Simulation summary

| formula | space group | method | remark | formation energy from the elements [eV/atom] | lab value |
|---|---|---|---|---|---|
| gamma-Ge3N4 | Fd-3m | rSCAN | doubtful: it includes the strain energy of another functional's geometry | -0.07 | Ge3N4 (phase not stated): formation enthalpy = -15.7 kcal/mol (298 K) |
| Lu2Y2S3O3 | C2 | PBE | - | -2.67 | - |
| KSbS2 | C2/c | PET-OMAD-S (machine-learned potential) | - | -0.75 | - |
| AlTi | P-6m2 | LDA | doubtful: it includes the strain energy of another functional's geometry | -0.26 | AlTi (P4/mmm): formation enthalpy = -75 kJ/mol, or -0.39 eV/atom |
| Sn2Bi2AuPt3 | P3m1 | PBE | - | -0.32 | - |
| ordered Al0.875Ga0.125 | Fm-3m | rVV10 | doubtful: it includes the strain energy of another functional's geometry | 0.03 | - |
| PbSiCS | R3m | PBE+D3(BJ) | - | 0.39 | - |
| ordered In0.75Ga0.25Se | Cm | SevenNet-0+D3(BJ) (machine-learned potential) | - | -0.51 | - |